Computed values

r2SCAN+rVV10 predicts that Ba2ScP2 (barium scandium phosphide) (Ibam) has a DOS(E_F) of 0.69 per eV per atom. r2SCAN meta-GGA gives Ba3Pd4In2 (C2/m) a hyperbolic window width of 0.00 eV and an average interband dielectric loss factor ε″ over the 800–2500 nm band of 32. r2SCAN meta-GGA predicts that Ti2Co3Zn (P4/mmm) has a ħω_p of 3.07 eV, an rms band velocity at the Fermi level of 2.82 ×10⁵ m/s, a resistivity–mean free path product (ρλ) of 17.6 ×10⁻¹⁶ Ω m², a smallest principal plasma frequency of 1.12 eV, a largest principal value of ω_p of 3.67 eV and a resistivity scaling figure of merit ρλ for the best axis of 12.4 ×10⁻¹⁶ Ω m². r2SCAN+rVV10 gives CsSrYBr6 (cesium strontium yttrium bromide) (P-31c) an average QTAIM charge of Cs of 0.87 e, an average QTAIM charge of Sr of 1.59 e, an average QTAIM charge of Y of 2.10 e and an average QTAIM charge of Br of -0.76 e. r2SCAN meta-GGA predicts that the Rh-Zn-Ga compound Rh3Zn3Ga (Cmmm) has an average volume per atom of 14.6 Å^3/atom. r2SCAN+rVV10 predicts that YInBr6 (C2) has an average electron effective mass of 0.96 mₑ. r2SCAN meta-GGA predicts that the Zr-Ta compound Zr4Ta3 (I4/mmm) has an unscreened Drude plasma energy of 5.10 eV, a smallest principal value of unscreened ħω_p of 3.40 eV, a lowest volume plasmon energy E_p of 18.54 eV, a localized surface plasmon resonance quality factor −ε_1/ε_2 at 633 nm of 0.57, a fraction of incident sunlight absorbed by an opaque specimen of 34 % and a visible light transmittance of a 10 nm film of 35 %. r2SCAN meta-GGA gives the Mg-Cr-Pd compound MgCr2Pd9 (P4/mmm) a DOS(E_F) of 1.15 per eV per atom. r2SCAN+rVV10 predicts that the 121Sb Mössbauer spectrum of Mn3Sb2O4I4 (Cmce) has a δ(Sb) relative to InSb of -3.71 mm/s, a nuclear quadrupole coupling constant of antimony of 16.64 mm/s, a zz component of the Sb electric-field-gradient tensor in its principal axis system of -38.0 ×10²¹ V/m² and an electric field gradient asymmetry η at the antimony nucleus of 0.53. r2SCAN meta-GGA predicts that CaHfGeO5 (C2/c) has a VB1–VB2 splitting of 0.06 eV. r2SCAN+rVV10 shifted to the HSE06 gap predicts that C2H5O6P (P21/c) has a RI at 589 nm (close to the ab-plane normal) of 1.53, a b-axis refractive index at 589 nm of 1.55 and a refractive index at 589 nm in a direction 3° from the a axis of 1.57. r2SCAN meta-GGA gives Ba(ClO3)2 (Fdd2) a modulus of the chlorine nuclear quadrupole coupling e²Qq/h of 57.0 MHz and a highest Cl NQR frequency of 28.5 MHz.